formula; system; theory; remark; result
diamond(111) fully terminated by H, one H per top-layer C atom; ordered monolayer of the alkene C12H7F17 (C-H* + R-CH=CH2 → C-CH2CH2R*, R = 1H,1H,2H,2H-perfluorodecyl), Γ = 3.04 molecules nm⁻², 1/cell; rev-vdW-DF2; "this kind of calculation missed its lab check; such changes were mostly too negative"; surface-dipole contribution to the work function change on coating (vacuum-level step, no band bending) 0.52 eV
single Al adatom on the Rh(100) surface; -; transition-state theory on RPBE with r2SCAN+rVV10's prefactor; "the same calculation in r2SCAN+rVV10 missed its lab check on barriers; the prefactor is assumed, and may be tenfold off"; "exchange rate per path with a surface atom at 25 °C 1.8e-06 s⁻¹; exchange rate per path with a surface atom at 100 °C 0.0098 s⁻¹; exchange rate per path with a surface atom at 250 °C 180 s⁻¹; exchange rate per path with a surface atom at 400 °C 43000 s⁻¹"